2H-moly disulfide (space group P63/mmc), Na_{Mo} center by DFT-HSE06 => transition level above valence band (0/-1) 0.11 eV, transition level below conduction band (0/-1) 1.33 eV